Computed values

When MgSiPSb in I2_12_12_1 is calculated with BEEF-vdW (remark: without LO-TO splitting), the top zone-centre optical mode is 412 cm⁻¹.

We ran r²SCAN on Sn4Pb in I4/m (remark: without LO-TO splitting) and found that its top zone-centre optical mode is 70 cm⁻¹.

When molybdenum hemicarbide in P-3m1 is calculated with DFT-LDA (remark: without LO-TO splitting), the top zone-centre optical mode is 633 cm⁻¹.

When Sr3SeTe2 in P-3m1 is calculated with MACE-MPA-0 (machine-learned potential) (remark: without LO-TO splitting), the top zone-centre optical mode is 159 cm⁻¹.

When RaNaSF in P4/nmm is calculated with GGA-PBEsol (remark: without LO-TO splitting), the top zone-centre optical mode is 305 cm⁻¹.

We ran PET-OMat-S (machine-learned potential) on Ba4TeSI2 in P2/m (remark: without LO-TO splitting) and found that its top zone-centre optical mode is 182 cm⁻¹.

When Nb2FePtSn2 in I-42d (+3% biaxial strain parallel to (100)) is calculated with r²SCAN (remark: without LO-TO splitting), the top zone-centre optical mode is 255 cm⁻¹.

We ran HSE on Cd2HgZnSe4 in Cm (+0.8% biaxial strain parallel to (001)) (remark: without LO-TO splitting) and found that its top zone-centre optical mode is 199 cm⁻¹.

When In2Al3As5 in I-4m2 is calculated with GGA-PBEsol (remark: without LO-TO splitting), the top zone-centre optical mode is 365 cm⁻¹.

When Hf2Sn3S10 in P-3m1 is calculated with rVV10 (remark: without LO-TO splitting), the top zone-centre optical mode is 337 cm⁻¹.

We ran Stillinger-Weber (force field) on Hg2Zn2Se3Te in Cm (remark: without LO-TO splitting) and found that its top zone-centre optical mode is 305 cm⁻¹.

We ran r²SCAN on CdSb-type zinc monoarsenide ([010] axis strained uniaxially by -1.6%) (remark: without LO-TO splitting) and found that its top zone-centre optical mode is 261 cm⁻¹.